Computed values

Formula & Symmetry & Method & Result \\
\hline
Ag$_{2}$YGe$_{2}$ & I4/mmm & r2SCAN & electron occupation of the 4p subshell per germanium atom 3.2; Ge 4p-band center vs. E$_{F}$ (occupied states) -3.52 eV \\
NaCo₂(SeO₄)₂(OH)·H₂O & Cm, #8 & r²SCAN+U & formation energy -1.20 eV atom⁻¹ \\
Ti5Sn2C3 & R-3m & HSE06 & computed energy band gap 0.00 eV \\
AlAuSm & Pnma & r2SCAN & hyperbolic window width 0.00 eV; mean interband ε″ (800–2500 nm) 34 \\
TiSrAsF & P4/nmm & r2SCAN & mean atoms-in-molecules (AIM) basin volume for Sr 17.5 Å³; mean atoms-in-molecules (AIM) basin volume for Ti 13.5 Å³; mean atoms-in-molecules (AIM) basin volume for As 34.1 Å³; mean atoms-in-molecules (AIM) basin volume for F 14.3 Å³ \\
Zn$_{5}$Cu$_{3}$ & P4/mmm & r2SCAN & formation energy -0.08 eV atom⁻¹ \\
Al$_{3}$Au$_{8}$Ag$_{2}$ & Cmmm & r2SCAN & electric field gradient (EFG) V$_{zz}$ at silver nuclei -6.23 ×10²¹ V/m²; EFG asymmetry parameter η at the Ag site 0.23 \\
LaCN$_{2}$F & P2$_{1}$/m & r²SCAN with spin–orbit coupling & spin-splitting energy ΔE (VB) 0.00 meV; valence-band spin-splitting constant 0.00 eV Å; SOC-induced conduction-band spin splitting 0.00 meV; spin-splitting strength α in the conduction band 0.00 eV Å \\
CaRaAs$_{2}$ & P$\bar{6}$m2 & HSE06 & computed energy band gap 0.34 eV \\
AgCu2F5 & P21/m & r²SCAN+U & magnetization M 0.00 μB/atom \\
Y$_{6}$P$_{3}$TeSe$_{2}$ & C2/m & r2SCAN & DOS at the Fermi level 0.35 per eV per atom \\
V$_{7}$Na$_{5}$O$_{14}$ & P1 & r²SCAN+U & formation energy -2.38 eV atom⁻¹ \\